Computed values

DFT-PBEsol run on ordered GaP0.8As0.2 in I-4m2 finished: ΔEf = -0.39 eV per atom
DFT-PBEsol run on Mg3SeS2 in Cmcm finished: ΔEf = -1.39 eV per atom
DFT-HSE06 run on stannic oxide (SnO2) in C2/m finished: ΔEf = -1.62 eV per atom; vs measured: SnO2 (tetragonal, P42/mnm): formation enthalpy = -580.7 kJ/mol (298 K)
r²SCAN+SOC run on BaSrTiS4 in P21/m finished: ΔEf = -2.12 eV per atom
r²SCAN+rVV10 run on Ca3MgPAsI2 in Pm finished: ΔEf = -1.58 eV per atom
DFT (LDA) run on CaLa2Te3 in P-3m1 finished: ΔEf = -1.63 eV per atom
DFT (LDA) run on BaPdCuGa in R3m (remark: doubtful: it includes the strain energy of another functional's geometry) finished: ΔEf = -0.43 eV per atom
OFR2 run on HfTi2NbN4 in Pmm2 (remark: doubtful: it includes the strain energy of another functional's geometry) finished: ΔEf = -1.76 eV per atom
DFT-PBEsol run on TiZr3Mo2C3 in P3m1 finished: ΔEf = -0.46 eV per atom
DFT-r2SCAN run on CdIn2SiO6 in R-3 finished: ΔEf = -1.93 eV per atom
vdW-DF-cx run on BaSrHf3Se8 in Cm (remark: doubtful: it includes the strain energy of another functional's geometry) finished: ΔEf = -1.52 eV per atom
LAK run on FrLaS2 in P63/mmc (remark: doubtful: it includes the strain energy of another functional's geometry) finished: ΔEf = -2.19 eV per atom
rMS-RPBEl run on ZrAl2Mn3 in P4/mmm finished: ΔEf = -0.18 eV per atom
MACE-MPA-0 (machine-learned potential) run on MgTiO3 in Cmcm finished: ΔEf = -2.96 eV per atom; vs measured: MgTiO3 (R-3): formation enthalpy = -1576.2 kJ/mol, or -3.2672 eV/atom
DFT-r2SCAN run on IrPt4 in I4/m finished: ΔEf = 0.05 eV per atom
r²SCAN+SOC run on SrLaAgCu in F-43m finished: ΔEf = -0.12 eV per atom
SOGGA11 run on BaCaPd4Zn4 in Cmmm finished: ΔEf = -0.50 eV per atom
DFT-r2SCAN run on In2Al2PSb2As in C2 finished: ΔEf = -0.36 eV per atom
DFT-r2SCAN run on Cr6AlGaN2 in Fm-3m finished: ΔEf = -0.13 eV per atom
DFT-r2SCAN run on CsScTe2 in R-3m finished: ΔEf = -1.48 eV per atom
r²SCAN+SOC run on Sc2HfIn3 in P4/mmm finished: ΔEf = -0.45 eV per atom
DFT (LDA) run on MoPt in P4/nmm finished: ΔEf = -0.24 eV per atom
AM05 run on Ga2Al4N5P in P3m1 (remark: doubtful: it includes the strain energy of another functional's geometry) finished: ΔEf = -0.94 eV per atom
r²SCAN+rVV10 run on Ti2Au2Cu2InAl in P-4m2 finished: ΔEf = -0.32 eV per atom